Computed values

| formula | case | theory | remark | ¹⁷O isotropic hfcc [MHz] | smallest-magnitude principal value of the ¹⁷O hyperfine tensor [MHz] | principal value of A(¹⁷O) with the second-largest magnitude [MHz] | largest-magnitude principal value of the ¹⁷O hyperfine tensor [MHz] |
|---|---|---|---|---|---|---|---|
| amorphous Ga-Zn mixed oxide with a molar Ga-to-Zn ratio of 5:1 | O atom (neighbours Ga at 1.81 Å (which has 4 O), Zn at 1.90 Å (4 O), Zn at 1.97 Å (5 O); 2.46 Å from the defect) at an O vacancy holding two H (charge +1; as unbonded H and H on metal; the missing O was bonded to 3 Ga; nearest metals Ga at 1.7 Å, Ga at 2.1 Å, Ga at 2.5 Å, Ga at 3.0 Å and Ga at 3.4 Å) | HSE06 on r2SCAN geometries | a learned potential made the glass; this form is never the stable one in HSE06 | -18.9 | -9.5 | -9.5 | -37.8 |
| amorphous InGaZnO4 (cooled at 3 K/ps) | O atom (neighbours Ga at 1.83 Å (which has 3 O), Zn at 1.99 Å (4 O), In at 2.11 Å (5 O); 2.91 Å from the defect) at an O vacancy (charge +1; the missing O was bonded to 1 In, 1 Ga and 2 Zn; nearest metals Ga at 1.9 Å, Zn at 2.0 Å, Zn at 2.3 Å, In at 2.5 Å and Zn at 3.0 Å) | LAK on r2SCAN geometries | not checked against measurements; a learned potential made the glass; this form is never the stable one in HSE06 | -64.3 | -50.9 | -51.2 | -90.7 |
| amorphous indium gallium zinc oxide with an atomic ratio of In:Ga:Zn = 1:3:6 | O atom (neighbours Ga at 1.81 Å (which has 4 O), Ga at 1.85 Å (3 O), Zn at 2.00 Å (4 O); 2.78 Å from the defect) at an O vacancy (charge +1; the missing O was bonded to 1 In, 2 Ga and 1 Zn; nearest metals Ga at 1.7 Å, Zn at 2.2 Å, In at 2.6 Å, Ga at 2.8 Å and Ga at 3.1 Å) | HSE06 on r2SCAN geometries | not checked against measurements; a learned potential made the glass; this form is never the stable one in HSE06 | -36.3 | -26.8 | -27.3 | -54.7 |
| amorphous indium gallium zinc oxide with an atomic ratio of In:Ga:Zn = 2:1:2 | O atom (neighbours Ga at 2.01 Å (which has 5 O), In at 2.09 Å (3 O), In at 2.23 Å (6 O), In at 2.49 Å (6 O); 3.33 Å from the defect) at an O vacancy holding one H (charge 0; as H on metal; the missing O was bonded to 2 In and 1 Ga; nearest metals Ga at 1.6 Å, In at 1.8 Å, In at 3.2 Å, Ga at 3.2 Å and Zn at 3.5 Å) | DFT (r2SCAN) | not checked against measurements; a learned potential made the glass; this form is never the stable one in HSE06 | -34.7 | -24.9 | -25.2 | -54.0 |
| amorphous Ga-Zn mixed oxide with a molar Ga-to-Zn ratio of 1:1 | O atom (neighbours Ga at 1.86 Å (which has 5 O), Ga at 1.94 Å (5 O), Zn at 1.99 Å (5 O), Zn at 2.16 Å (5 O); 2.51 Å from the defect) at interstitial H (charge 0; as H on metal; nearest metals Zn at 1.7 Å, Zn at 2.4 Å, Ga at 2.6 Å, Zn at 2.9 Å and Ga at 3.0 Å) | HSE06 on r2SCAN geometries | a learned potential made the glass; this form is never the stable one in HSE06 | -34.7 | -18.6 | -18.8 | -66.5 |
| amorphous Ga-Zn mixed oxide with a molar Ga-to-Zn ratio of 1:2 | O atom (neighbours Ga at 1.81 Å (which has 3 O), Ga at 1.86 Å (4 O), Zn at 2.18 Å (5 O); 3.13 Å from the defect) at an O vacancy holding one H (charge 0; as H on metal; the missing O was bonded to 2 Ga and 1 Zn; nearest metals Zn at 1.6 Å, Ga at 1.8 Å, Zn at 3.0 Å, Ga at 3.0 Å and Zn at 3.4 Å) | LAK on r2SCAN geometries | not checked against measurements; a learned potential made the glass; this form is never the stable one in HSE06 | -23.1 | -10.2 | -10.3 | -48.7 |
| amorphous indium gallium zinc oxide with an atomic ratio of In:Ga:Zn = 2:2:1 | O atom (neighbours Ga at 1.83 Å (which has 4 O), In at 2.20 Å (6 O), In at 2.27 Å (6 O); H at 2.10 Å; 2.1 Å from the defect) at interstitial H (charge 0; as H on metal; nearest metals In at 2.3 Å, Ga at 2.3 Å, In at 2.4 Å, Ga at 2.4 Å and Ga at 2.9 Å) | LAK on r2SCAN geometries | a learned potential made the glass; this form is never the stable one in HSE06 | -68.0 | -46.0 | -46.0 | -112 |
| amorphous indium gallium zinc oxide with an atomic ratio of In:Ga:Zn = 4:2:3 | O atom (neighbours In at 2.07 Å (which has 4 O), In at 2.08 Å (5 O), In at 2.10 Å (6 O); 3.32 Å from the defect) at an O vacancy (charge +1; the missing O was bonded to 3 In; nearest metals In at 2.1 Å, In at 2.1 Å, In at 2.5 Å, Zn at 2.9 Å and In at 3.3 Å) | DFT (r2SCAN) | not checked against measurements; a learned potential made the glass; it may ionize in a larger cell; this form is never the stable one in HSE06 | -65.6 | -55.6 | -55.9 | -85.3 |